Q: What does rev-vdW-DF2 give for WPtP2F2 (P3m1, trigonal) (under an applied pressure of 1.5 GPa) (remark: doubtful)?
A: The density of states N(E) averaged over approximately EF ± 0.2 eV is 0.327 states/eV per atom.

Task: estimate the DFT-PBEsol result for gamma′-TiCo3 (under an applied pressure of 8 GPa).
Answer: density of states N(E) averaged over approximately EF ± 0.2 eV 1.240 states/eV per atom, Fermi-surface average of vF 2.504 10⁵ m/s and spin polarization near the Fermi level -18.28 %

Task: estimate the PBE+D3(BJ) result for CuGaF2Cl2 (P4mm, tetragonal).
Answer: density of states N(E) averaged over approximately EF ± 0.2 eV 0.217 states/eV per atom

Task: estimate the DFT-PBE result for Be5Sc (P6/mmm, hexagonal).
Answer: density of states N(E) averaged over approximately EF ± 0.2 eV 0.253 states/eV per atom

Q: What does DFT (LDA) give for TaMo (Cmmm, orthorhombic) (+0.75% (100) biaxial strain)?
A: The density of states N(E) averaged over approximately EF ± 0.2 eV is 0.723 states/eV per atom and the Fermi-surface average of vF is 6.546 10⁵ m/s.

Q: What does DFT-PBE give for GeSi4C4Sn (R3m, rhombohedral) (+1.6% (0001) biaxial strain)?
A: The density of states N(E) averaged over approximately EF ± 0.2 eV is 0.115 states/eV per atom and the mean in-plane stress σ∥ (positive = tensile) is 4.405 GPa.

Task: estimate the DFT-r2SCAN result for TiPtSSe3 (P3m1, trigonal).
Answer: density of states N(E) averaged over approximately EF ± 0.2 eV 0.261 states/eV per atom

Task: estimate the optB88-vdW result for GeSiCSn (P3m1, trigonal) (-1% (0001) biaxial strain).
Answer: density of states N(E) averaged over approximately EF ± 0.2 eV 0.045 states/eV per atom, elastic strain energy 2.753 meV/atom and mean in-plane stress σ∥ (positive = tensile) -2.326 GPa

Q: What does DFT-PBE give for copper (Cu)?
A: The density of states N(E) averaged over approximately EF ± 0.2 eV is 0.292 states/eV per atom, the Fermi-surface average of vF is 11.27 10⁵ m/s, the isotropic shear modulus μ (Hill approximation) is 53.48 GPa, the Young's modulus (Voigt–Reuss–Hill average) is 143.0 GPa, the elastic modulus C11 is 180.7 GPa and the elastic modulus C12 is 129.4 GPa.
When it is measured, the shear modulus is 48 GPa (fcc), the Young's modulus is 124 GPa (fcc), the C11 is 170.2 GPa (single crystal) and the C12 is 121.4 GPa (cubic, single crystal, 298 K).

Task: estimate the DFT (LDA) result for PdIr3SiGe3 (Pm).
Answer: density of states N(E) averaged over approximately EF ± 0.2 eV 0.293 states/eV per atom

Q: What does DFT-PBE give for D022 VPt3?
A: The density of states N(E) averaged over approximately EF ± 0.2 eV is 0.913 states/eV per atom, the Fermi-surface average of vF is 3.151 10⁵ m/s, the spin polarization near the Fermi level is 30.18 % and the largest atomic spin magnetic moment is 0.612 Bohr magnetons.
Experimentally, VPt3 (phase not stated) has an ordered moment of 1 μB (for V, 1.7 K, atomically ordered).

Q: What does r²SCAN+rVV10 give for Pt2SSeTe2 (Pm, monoclinic) (+1% (001) biaxial strain)?
A: The density of states N(E) averaged over approximately EF ± 0.2 eV is 0.268 states/eV per atom, the elastic strain energy is 1.310 meV/atom and the mean in-plane stress σ∥ (positive = tensile) is 0.997 GPa.

Q: What does DFT-PBEsol give for copper monosulfide (CuS) (P42/mmc, tetragonal)?
A: The density of states N(E) averaged over approximately EF ± 0.2 eV is 0.382 states/eV per atom and the Fermi-surface average of vF is 6.384 10⁵ m/s.

Q: What does DFT-PBEsol give for SrMnSi (P4/nmm, tetragonal)?
A: The density of states N(E) averaged over approximately EF ± 0.2 eV is 0.713 states/eV per atom, the spin polarization near the Fermi level is -18.32 % and the largest atomic spin magnetic moment is 2.088 Bohr magnetons.

Q: What does WC give for MnFe2Pd3 (P4/mmm) (+1.5% shear strain between [001] and [100])?
A: The density of states N(E) averaged over approximately EF ± 0.2 eV is 0.728 states/eV per atom, the spin polarization near the Fermi level is -60.11 % and the largest atomic spin magnetic moment is 3.817 Bohr magnetons.

Q: What does DFT-PBEsol give for IrNi3Ge2Si2 (Pm, monoclinic) (+1.5% (100) biaxial strain)?
A: The density of states N(E) averaged over approximately EF ± 0.2 eV is 0.301 states/eV per atom, the elastic strain energy is 3.805 meV/atom and the mean in-plane stress σ∥ (positive = tensile) is 3.434 GPa.